Calculated properties

crystal, space group, case, method, remark, result
Cs3BrI2, "Cmmm, #65", -, GGA-PBEsol, -, bulk modulus B 14 GPa
ordered W0.5Mo0.5C, "P-3m1, #164", -, GGA-PBEsol, -, electronic DOS in a window of about ±0.2 eV centered on the Fermi energy 0.336 states/eV per atom; average band velocity magnitude at E_F 3.857 10⁵ m/s
InAsCrO6, "P312, #149", -, GGA-PBEsol, -, volume 10.2 Å³/atom
La5Sn3, "P63/mcm, #193", "neutral missing Sn atom, 32-site supercell, μ_La at the La-rich limit", GGA-PBEsol, -, defect formation enthalpy ΔH_f 0.99 eV
ordered Mg0.5Zn0.5F2, "Cmmm, #65", "Al-on-Zn substitution, doped at 1 in 4, biaxially strained by -2% in the (001) plane (tetragonal {001})", GGA-PBE, -, substitution energy E_sub -1.36 eV
Al2CS, "R3m, #160", "(11-20) facet, d_slab = 6.9 Å", HSE06 hybrid DFT, -, ionization potential (IP) 5.32 eV
FeCu, "P4/mmm, #123", -, GGA-PBEsol, -, cell parameter a 2.461 Å; c-axis lattice parameter 3.725 Å; volumetric mass density 8.790 g cm⁻³; average distance from each atom to its closest neighbor 2.461 Å; closest atom–atom distance 2.461 Å
Hg4TeSO8, P2, -, rev-vdW-DF2, -, hole effective mass (harmonic mean over directions) 0.573 m₀; alloy formation enthalpy from the P2/c parent compounds Hg2SO4 and Hg2TeO4 7.715 meV per atom
ordered Ge0.25Si0.75O2, "Immm, #71", "neutral missing Si atom (site 1 of 2), 36-atom supercell, elemental reference states", revPBE+D3(BJ), doubtful: it includes the strain energy of another functional's geometry, defect formation enthalpy ΔH_f 13.55 eV
CoPtSi2, -, "(010) thin film, ≈12-Å-thick layer with the outermost Pt substituted by Ir, indices in the ordered crystal's lattice basis", vdW-DF-cx, -, electronic DOS in a window of about ±0.2 eV centered on the Fermi energy 0.351 states/eV per atom
Ag2O, -, "(111) thin film, thickness ~11 Å, S replacing the outermost O atoms", HSE06+D3(BJ), -, computed bandgap energy 1.75 eV
WIr3O8, "Immm, #71", "neutral missing O atom (site 3 of 3), 24-atom supercell, elemental reference states", TPSS, doubtful: it includes the strain energy of another functional's geometry, defect formation enthalpy ΔH_f 4.12 eV
CrN, "I4/mmm, #139", -, AM05, doubtful, electronic DOS in a window of about ±0.4 eV centered on the Fermi energy 0.684 states/eV per atom
CdZn3O4, Cm, -, GGA-PBE, doubtful: it includes the strain energy of another functional's geometry, ΔE_f -1.31 eV/atom
Ca8BiSb3O2, "Amm2, #38", -, SevenNet-0 (machine-learned potential), -, ΔE_f -1.62 eV/atom
ordered Ga0.2Al0.8P, "I-4, #82", "(100) facet, d_slab = 8.7 Å", r2SCAN meta-GGA, doubtful: it includes the strain energy of another functional's geometry, surface energy γ 1.65 J/m^2